First-principles data

Within HISS, Zr6ScHfSb4P4 (Cm) is found to have a calculated band-gap energy of 0.00 eV.